[DFT-PBE] Sn2Cu3Ag3 (space group Pm): shortest Ag–X distance (X in the first shell) = 2.734 Å, longest Ag bond length in the first coordination shell = 3.323 Å
[DFT-PBE] Co2Ni2GeSi3 (space group Pm): average nearest-neighbor distance at the 10-coordinate Co site = 2.503 Å